First-principles data

According to PBEsol ΔSCF on r2SCAN+rVV10 geometries, a C atom (in CH3ClSi; bonded to 3 H and Si) of reacted SiMeCl3 (split into CH3ClSi (on O and Ru) and 2 × Cl (on Ru)) on Ru(0001) with one hcp-bound O atom per four top-layer Ru atoms (2×2 periodicity) (surface coverage 0.99 nm⁻²) (remark: its lab check passed, but had no case like this; other products may be lower) has a C 1s core-level binding energy (CLBE, Fermi-level reference, aligned to one measured peak) of 283.83 eV. According to r2SCAN ΔSCF on r2SCAN+rVV10 geometries, a C atom (in C11H10Co2O5; bonded to 2 C and 2 Co) of the adsorbed product of the step CCTBA → CO* + C11H10Co2O5* (CCTBA dissociates at its Co-C bond) on pristine platinum (111) substrate (surface coverage 0.94 nm⁻²) (remark: its lab check passed, but had no case like this; the program warned about the relaxation's electronic state; the product may have lower forms) has a C 1s core-level binding energy (CLBE, Fermi-level reference, aligned to one measured peak) of 283.30 eV. At the r2SCAN ΔSCF on r2SCAN+rVV10 geometries level, a C atom (in C6H18N3O3Ti; bonded to 2 H, N and O) of the adsorbed product of the step O-Ti(NMe2)3* + O3 → O-Ti(NMe2)2(NMeCH2-OOOH)* (earlier: Ti(NMe2)4 binds at O-H and loses NMe2 as HNMe2) on anatase TiO2(001) hydroxylated to 4.7 terminal OH groups/nm² (surface coverage 0.78 nm⁻²) (remark: its lab check passed, but had no case like this; the real surface's full reconstruction is left out; the product may have lower forms) shows a C 1s core-level binding energy (CLBE, from the surface's pre-adsorption vacuum level, aligned to one measured peak) of 292.08 eV. According to r2SCAN ΔSCF on r2SCAN+rVV10 geometries, a C atom (bonded to 2 H, C and P) of intact adsorbed BuPO3H2 on monoclinic ZrO2(-111) hydroxylated to 4.5 bridged OH groups/nm² (surface coverage 0.75 nm⁻²) (remark: its lab check passed, but had no case like this; at best metastable, as a reacted form is lower) has a C 1s core-level binding energy (CLBE, from the surface's pre-adsorption vacuum level, aligned to one measured peak) of 290.00 eV. According to RPBE ΔSCF on r2SCAN+rVV10 geometries, a C atom (in CH3; bonded to 3 H, and to 3 Rh of the surface) of the adsorbed product of the step NMe2* → NMe* + CH3* (earlier: NMe2 is adsorbed alone) on bare Rh(111) (coverage 1.01 per nm²) (remark: its lab check passed, but had no case like this; the product may have lower forms) has a C 1s core-level binding energy (CLBE, Fermi-level reference, aligned to one measured peak) of 284.12 eV. According to HSE06 ΔSCF on r2SCAN+rVV10 geometries, a C atom (in C2H5Ga; bonded to 3 H and C) of the adsorbed product of the step O-H* + O-GaEt2* → (O)2GaEt* + C2H6 (earlier: GaEt3 binds at O-H and loses Et as C2H6) on hydroxylated (0001) surface of α-Al2O3 with a bridging OH density of 15.3 nm⁻² (surface coverage 0.73 nm⁻²) (remark: its lab check passed, but had no case like this; the product may have lower forms) has a C 1s core-level binding energy (CLBE, from the surface's pre-adsorption vacuum level, aligned to one measured peak) of 289.48 eV. At the PBEsol ΔSCF on r2SCAN+rVV10 geometries level, a C atom (in C2H5Al; bonded to 3 H and C) of the adsorbed product of the step O-H* + O-AlEt2* → (O)2AlEt* + C2H6 (earlier: AlEt3 monomer binds at O-H and loses Et as C2H6) on a-InGaZnO4 with OH coverage of 6.9 nm⁻² (surface coverage 0.86 nm⁻²) (remark: its lab check passed, but had no case like this; one small patch, and a learned potential made the glass; the surface is metastable, as it has a lower form; the product may have lower forms) shows a C 1s core-level binding energy (CLBE, from the surface's pre-adsorption vacuum level, aligned to one measured peak) of 288.95 eV. According to r2SCAN ΔSCF on r2SCAN+rVV10 geometries, a C atom (bonded to 2 H, C and Si) of intact adsorbed (3-aminopropyl)triethoxysilane on dried a-SiO2 with strained, exposed Si atoms and 1.4 free OH groups per nm² (surface coverage 0.69 nm⁻²) (remark: its lab check passed, but had no case like this; one small patch, and a learned potential made the glass; the surface is metastable, as it has a lower form) has a C 1s core-level binding energy (CLBE, from the surface's pre-adsorption vacuum level, aligned to one measured peak) of 290.19 eV. At the RPBE ΔSCF on r2SCAN+rVV10 geometries level, a C atom (in C2H6Al; bonded to 3 H and Al, and to Pd of the surface) of the adsorbed product of the step AlMe3 → AlMe2* + Me* on bare Pd(111) (coverage 0.95 per nm²) (remark: its lab check passed, but had no case like this; the product may have lower forms) shows a C 1s core-level binding energy (CLBE, Fermi-level reference, aligned to one measured peak) of 283.45 eV. At the PBEsol ΔSCF on r2SCAN+rVV10 geometries level, a C atom (bonded to 3 H and Ga; one of 3 alike) of intact adsorbed GaMe3 on bare GaN(10-10) (coverage 1.01 per nm²) (remark: its lab check passed, but had no case like this; at best metastable, as a reacted form is lower) shows a C 1s core-level binding energy (CLBE, from the surface's pre-adsorption vacuum level, aligned to one measured peak) of 288.06 eV. According to PBEsol ΔSCF on r2SCAN+rVV10 geometries, a C atom (in a molecule with no bond to the surface; bonded to 3 H and Si; one of 6 alike) of intact adsorbed SiMe3(NHSiMe3) on amorphous HfO2 with 6.7 OH per nm² (coverage 0.84 per nm²) (remark: its lab check passed, but had no case like this; one small patch, and a learned potential made the glass) has a C 1s core-level binding energy (CLBE, from the surface's pre-adsorption vacuum level, aligned to one measured peak) of 288.73 eV. According to HSE06 ΔSCF on r2SCAN+rVV10 geometries, a C atom (in C4F6; bonded to 2 F and C) of reacted hexafluorobutadiene (inserted into a surface Ge-Si bond) on Si0.5Ge0.5(100), with OH on each dimer's Si and H on its Ge, on alternate sides of the row (coverage 0.82 per nm²) (remark: its lab check passed, but had no case like this; one random arrangement of the alloy; other products may be lower; less sure, as electrons probably drifted into a level that the hole pulls down) has a C 1s core-level binding energy (CLBE, from the surface's pre-adsorption vacuum level, aligned to one measured peak) of 294.10 eV.